RbKPd2F6 [Pmma]; DFT (r2SCAN); formation enthalpy -2.1 eV/atom